Calculated properties

amorphous HfO<sub>2</sub> with 6.7 OH per 100 Å² of surface, HfCl4 adsorbed on a full inhibitor layer of 1,3-dimethylimidazol-2-ylidene (bound by IMe + H* → C5H9N2*; 0.8 per nm²), surface cell area 1.19 nm² | transition-state theory on rev-vdW-DF2//r2SCAN+rVV10 (remark: not checked against measurements; one patch of a glass that a learned potential made; with estimated vibrations) | Arrhenius activation energy of molecular desorption (250 °C) 2.80 eV | log10 of the rate constant of molecular desorption in s⁻¹ (150 °C) -15.2 | log10 of the rate constant of molecular desorption in s⁻¹ (250 °C) -8.8 | log10 of the rate constant of molecular desorption in s⁻¹ (350 °C) -4.4
distorted cubic TaN(100), bare, HfCl4 adsorbed on a full inhibitor layer of bis(dimethylamino)dimethylsilane (bound by SiMe2(NMe2)2 → SiC4H12N* + C2H6N*; 1.3 per nm²), surface cell area 1.54 nm² | transition-state theory on r2SCAN+rVV10 (remark: not checked against measurements; its electronic state is in doubt; the ideal slab's distortion is peculiar to this cell; with estimated vibrations) | Arrhenius activation energy of molecular desorption (250 °C) 1.70 eV | log10 of the prefactor of molecular desorption in s⁻¹ (250 °C) 18.0 | log10 of the rate constant of molecular desorption in s⁻¹ (150 °C) -2.3 | log10 of the rate constant of molecular desorption in s⁻¹ (250 °C) 1.6 | log10 of the rate constant of molecular desorption in s⁻¹ (350 °C) 4.2
bare Rh(111), bis(ethylcyclopentadienyl)ruthenium adsorbed on a full inhibitor layer of aniline (bound by aniline → C6H6N* + ½ H2; 3.0 per nm²), less one molecule per cell,, 0.99 nm² cell | transition-state theory on rev-vdW-DF2//r2SCAN+rVV10 (remark: not checked against measurements; its electronic state is in doubt; r2SCAN+rVV10's magnetism here may be an artefact; with estimated vibrations) | Arrhenius activation energy of molecular desorption (250 °C) 0.83 eV | log10 of the rate constant of molecular desorption in s⁻¹ (150 °C) 8.3 | log10 of the rate constant of molecular desorption in s⁻¹ (250 °C) 10.3 | log10 of the rate constant of molecular desorption in s⁻¹ (350 °C) 11.5
O-covered TiN(111) (1 ML O in the sites the next N layer would occupy), 1/3 of the O carrying H, tetraisopropoxohafnium adsorbed, surface cell area 1.62 nm² | transition-state theory on optB88-vdW//r2SCAN+rVV10 (remark: not checked against measurements) | Arrhenius activation energy of molecular desorption (250 °C) 3.00 eV | log10 of the rate constant of molecular desorption in s⁻¹ (150 °C) -13.2 | log10 of the rate constant of molecular desorption in s⁻¹ (250 °C) -6.4 | log10 of the rate constant of molecular desorption in s⁻¹ (350 °C) -1.8 | log10 of the rate constant of molecular desorption in s⁻¹ (450 °C) 1.6